Calculated properties

The (102) facet of GaBe2CuS4 (space group I-4) was studied in r2SCAN, where its surface energy equals 0.6 J/m². GaInCu2Te4 (space group I-42m) was studied in r2SCAN, where its bulk modulus equals 52 GPa. The (151) surface of Sc3MgIn (space group Cmcm) was studied in r2SCAN, where its work function equals 3.8 eV. Within ensemble Monte Carlo (on r2SCAN's valleys corrected by HSE06), SrGeO3 (space group Pm-3m) (remark: with imaginary phonons left out) is found to have a maximum drift velocity of electrons of 3.01 10⁷ cm/s, a field at which electrons reach 90% of their maximum velocity of 270 kV/cm, an electron mobility along the field by Monte Carlo of 450 cm²/(V s), a mean energy of electrons at 300 kV/cm of 0.427 eV, a mean velocity of electrons over their first 50 nm at 300 kV/cm of 2.69 10⁷ cm/s and a drift velocity of electrons at 300 kV/cm of 2.89 10⁷ cm/s. W2Sr2N5 (space group C2/m) was studied in r2SCAN, where its shear modulus equals 53 GPa and its Young's modulus equals 137 GPa. IrO2 (iridium(IV) oxide) (space group P42/mnm) was studied in r2SCAN, where its energy of formation equals -0.9 eV per atom. In the lab, it shows a formation enthalpy of -241.5 kJ/mol (298 K). SnPtTe (space group P213) was studied in r2SCAN, where its lattice thermal conductivity in its best direction at 300 K by the Boltzmann equation in r2SCAN equals 9.81 W/(m K). Ca6HfO8 (space group Fm-3m) (temperature: 300) was studied in HSE06, where its lattice thermal conductivity along c at 300 K by the Boltzmann equation in HSE06 equals 6.86 W/(m K).